Computed values

Calculations on one H2O molecule in amorphous organosilicate dielectric (SiCOH) averaging 0.33 methyl groups per silicon atom (simulated as Si₃₀C₁₀O₅₅H₃₀) (at the bottleneck in one periodic cell, closest contact 1.84 Å between H of the gas and O of the glass, opening centred 1.13 Å from the nearest atom of the undisturbed structure) with r²SCAN on r²SCAN+rVV10 geometries (remark: not checked against measurements; the glass is a bond-switching model) yield a gas permeation barrier, taken as the maximum insertion energy along the easiest path through the glass with respect to the free gas of 0.24 eV and a diffusion barrier (highest point on the lowest-barrier path through the glass, relative to the lowest-energy site) of 0.56 eV.
With PBE0-D3(BJ) on r²SCAN+rVV10 geometries, we obtain for one Ar atom in a-Si₃N₄ (remark: not checked against measurements; a learned potential made the glass; in some cells a lower path may be missing, or the gas only turns or shifts at the saddle, or counted from a lower form of the glass) an energy barrier for permeation from the gas phase to the highest saddle point on the most favourable path through the glass, median across 5 simulation cells of 7.00 eV and a median diffusion barrier over 5 cells (highest point on the lowest-barrier path through the glass, relative to the lowest-energy site) of 5.95 eV.
Calculations on one Ar atom in a-AlN (diffusion bottleneck in one simulation cell, ring of 5 Al + 5 N, center 1.34 Å from the nearest unperturbed host atom, closest contact d(Ar–Al) = 2.21 Å) with r²SCAN on r²SCAN+rVV10 geometries (remark: not checked against measurements; a learned potential made the glass; bonds of the glass change; a lower path may be missing) yield a gas permeation barrier, taken as the maximum insertion energy along the easiest path through the glass with respect to the free gas of 7.60 eV and a diffusion barrier (highest point on the lowest-barrier path through the glass, relative to the lowest-energy site) of 5.09 eV.
Calculations on one He atom in amorphous Si4O5N2 (at one cell's bottleneck, in a ring of 6 Si, 1 N and 5 O atoms, centred 2.13 Å from the nearest atom of the undisturbed glass, closest contact He to O 2.27 Å) with r²SCAN on r²SCAN+rVV10 geometries (remark: not checked against measurements; a learned potential made the glass) yield a gas permeation barrier, taken as the maximum insertion energy along the easiest path through the glass with respect to the free gas of 0.42 eV and a diffusion barrier (highest point on the lowest-barrier path through the glass, relative to the lowest-energy site) of 0.42 eV.
Calculations on one triplet O2 molecule in amorphous SiO2 of ordinary density, built by bond switching (at one cell's bottleneck, in a ring of 7 Si and 7 O atoms, centred 2.46 Å from the nearest atom of the undisturbed glass, closest contact O to O 2.52 Å) with PBE0-D3(BJ) on r²SCAN+rVV10 geometries (remark: the same calculation in r2SCAN+rVV10 missed its lab check on average over such films; the glass is a bond-switching model; the search can miss sites where the gas takes an electron or reacts) yield a gas permeation barrier, taken as the maximum insertion energy along the easiest path through the glass with respect to the free gas of 0.63 eV.
Calculations on one CH4 molecule in non-crystalline SiC hydrogenated to 42 at.% H (cell formula Si₄₀C₄₄H₆₀) (in the limiting constriction of one cell, whose centre lies 1.52 Å from the nearest atom of the undistorted network, shortest contact 1.77 Å for H···H) with r²SCAN on r²SCAN+rVV10 geometries (remark: not checked against measurements; the glass is a bond-switching model; a lower path may be missing) yield a gas permeation barrier, taken as the maximum insertion energy along the easiest path through the glass with respect to the free gas of 1.71 eV and a diffusion barrier (highest point on the lowest-barrier path through the glass, relative to the lowest-energy site) of 1.56 eV.
With r²SCAN on r²SCAN+rVV10 geometries, we obtain for one HCl molecule in amorphous carbon hydrogenated to 36 at.% H (model composition C₉₆H₅₄) (bottleneck in one glass model, ring made of 24 carbon atoms, centred 1.65 Å from the nearest unperturbed host atom, closest guest–host contact H–C at 1.62 Å) (remark: not checked against measurements; the glass is a bond-switching model; for the intact gas, which may also react with the glass; a lower path may be missing) a gas permeation barrier, taken as the maximum insertion energy along the easiest path through the glass with respect to the free gas of 1.96 eV and a diffusion barrier (highest point on the lowest-barrier path through the glass, relative to the lowest-energy site) of 2.27 eV.
With PBE0-D3(BJ) on r²SCAN+rVV10 geometries, we obtain for one NO molecule in CH₂-bridged OSG (SiCOH) with CH₂ at 25% of the bridging sites (modeled as Si₃₂C₁₆O₄₈H₃₂) (at the bottleneck of one cell, ring of 10 Si, 3 C and 7 O atoms, centered 1.62 Å from the nearest atom of the unperturbed glass, shortest contact O–H 2.10 Å) (remark: not checked against measurements; the glass is a bond-switching model; the search can miss sites where the gas takes an electron or reacts) a gas permeation barrier, taken as the maximum insertion energy along the easiest path through the glass with respect to the free gas of 0.65 eV and a diffusion barrier (highest point on the lowest-barrier path through the glass, relative to the lowest-energy site) of 0.95 eV.
Calculations on one He atom in a-HfAl₂O₅ (passing through a ring of 4 Al, 2 Hf and 6 O at one periodic cell's bottleneck, centred 1.83 Å from the nearest atom of the undisturbed structure, closest contact 2.07 Å between He of the gas and O of the glass) with r²SCAN+rVV10 (remark: not checked against measurements; a learned potential made the glass) yield a gas permeation barrier, taken as the maximum insertion energy along the easiest path through the glass with respect to the free gas of 1.22 eV, a diffusion barrier (highest point on the lowest-barrier path through the glass, relative to the lowest-energy site) of 1.08 eV and a ΔE_ZPE for the barrier to permeation of 0.08 eV.
With PBE0-D3(BJ) on r²SCAN+rVV10 geometries, we obtain for one triplet O2 molecule in hydrogenated amorphous Si network (H₁₂Si₁₀₈) in which 10% of the atoms are H (at the bottleneck in one periodic cell, closest contact 2.11 Å between O of the gas and H of the glass, opening centred 1.32 Å from the nearest atom of the undisturbed structure) (remark: not checked against measurements; a learned potential made the glass; the search can miss sites where the gas takes an electron or reacts; for the intact gas, which may also react with the glass; the gas reacts beyond the saddle; another electronic state may be lower) a gas permeation barrier, taken as the maximum insertion energy along the easiest path through the glass with respect to the free gas of 1.39 eV and a diffusion barrier (highest point on the lowest-barrier path through the glass, relative to the lowest-energy site) of 1.29 eV.
With r²SCAN+rVV10, we obtain for one Cl2 molecule in organosilicate glass (SiCOH) with two methyl groups to three Si (modelled as Si27C18O45H54) (at one cell's bottleneck, centred 1.81 Å from the nearest atom of the undisturbed glass, closest contact Cl to H 2.61 Å) (remark: not checked against measurements; the glass is a bond-switching model; for the intact gas, which may also react with the glass; a lower path may be missing; the top is approximate, as no saddle converged) a gas permeation barrier, taken as the maximum insertion energy along the easiest path through the glass with respect to the free gas of 0.65 eV, a diffusion barrier (highest point on the lowest-barrier path through the glass, relative to the lowest-energy site) of 0.98 eV and a ΔE_ZPE for the barrier to permeation of 0.03 eV.
Calculations on one NH3 molecule in SiOCN (amorphous, 11 at% H, model formula Si₄₀O₄₀N₁₈C₁₀H₁₄) (passing through a ring of 7 Si, 2 N and 5 O at one periodic cell's bottleneck, centred 1.31 Å from the nearest atom of the undisturbed structure, closest contact 1.53 Å between H of the gas and O of the glass) with rev-vdW-DF2 on r²SCAN+rVV10 geometries (remark: not checked against measurements; the glass is a bond-switching model) yield a gas permeation barrier, taken as the maximum insertion energy along the easiest path through the glass with respect to the free gas of 1.05 eV and a diffusion barrier (highest point on the lowest-barrier path through the glass, relative to the lowest-energy site) of 1.82 eV.